Calculated properties

amorphous InGaZnO4, Zn atom (bonded to 5 O; 2.01 Å from the defect) at an O vacancy (charge +2; the missing O was bonded to 2 In and 2 Zn; nearest metals Zn at 2.0 Å, In at 2.2 Å, In at 2.5 Å, Zn at 2.6 Å and Ga at 3.1 Å); r2SCAN (remark: such values missed their lab check; a learned potential made the glass; includes a lasting rearrangement of the glass; the sign means little, as η is near 1); zinc-67 quadrupolar coupling C_Q 21.1 MHz; quadrupolar asymmetry parameter η_Q 0.99